DFT results

KAlS2 (R-3m)
functional: SOGGA
directionally averaged hole effective mass (harmonic mean): 0.729 m₀
Hill-averaged shear modulus GH: 36.40 GPa
Hill Young's modulus EH: 90.92 GPa
C11: 114.8 GPa
C12: 40.24 GPa

rhombohedral In1 La2 O6 Sc1 (R-3, no. 148)
functional: r2SCAN
remark: doubtful
directionally averaged hole effective mass (harmonic mean): 1.322 m₀

tetragonal PtSO4 (platinum(II) sulfate) (I-4, no. 82)
functional: PBEsol
remark: doubtful
directionally averaged hole effective mass (harmonic mean): 2.432 m₀

orthorhombic Au2 S2 Se1 Sn1 (Cmc21, no. 36)
functional: PBEsol
directionally averaged hole effective mass (harmonic mean): 1.013 m₀
Hill-averaged shear modulus GH: 6.68 GPa
Hill Young's modulus EH: 17.38 GPa
ν (Hill average): 0.300
longitudinal wave speed cL in a polycrystal: 1.825 km/s

rhombohedral Ca1 Cd1 Se2 (R-3m, no. 166)
functional: PBEsol+D3(BJ)
directionally averaged hole effective mass (harmonic mean): 0.384 m₀

cubic Li1 Rh1 Sn1 Zr1 (F-43m, no. 216)
functional: PBEsol
directionally averaged hole effective mass (harmonic mean): 0.942 m₀
Hill-averaged shear modulus GH: 72.76 GPa
Hill Young's modulus EH: 185.6 GPa
C11: 202.5 GPa
C12: 105.3 GPa

monoclinic Rb2 Sb1 Te4 Y1 (P2/m, no. 10)
functional: LDA
remark: doubtful
directionally averaged hole effective mass (harmonic mean): 0.398 m₀

tetragonal As1 Ca4 Cl1 S1 Se1 (I-4m2, no. 119)
functional: PBEsol
remark: doubtful
directionally averaged hole effective mass (harmonic mean): 0.491 m₀

rhombohedral Al5 As2 P2 Sb1 (R3m, no. 160)
functional: r2SCAN
directionally averaged hole effective mass (harmonic mean): 0.295 m₀

hexagonal K1 S2 Tl1 (P-6m2, no. 187)
functional: PBEsol+D3(BJ)
remark: doubtful
directionally averaged hole effective mass (harmonic mean): 1.156 m₀

InGaS2 (R3m)
functional: HLE17
directionally averaged hole effective mass (harmonic mean): 0.511 m₀

rhombohedral Cd1 Hf1 N2 (R-3m, no. 166)
functional: SOGGA
directionally averaged hole effective mass (harmonic mean): 0.481 m₀